## monoclinic hafnia, cobalt at an interstitial site, charge +1, spin 1, about Ci symmetry, nucleus: Hf with 7 O at 2.08 to 2.26 Å and 1 Co at 2.48 Å, 2.48 Å from the atom with the most spin, mean of 2 alike
hybrid DFT (HSE06) results
remark: hardly checked against measurements for such a metal; the isotropic part lacks core polarization
principal ¹⁷⁷Hf hyperfine value (smallest in size): -5.63 MHz
principal ¹⁷⁷Hf hyperfine value (middle in size): -5.91 MHz
principal ¹⁷⁷Hf hyperfine value (largest in size): -7.26 MHz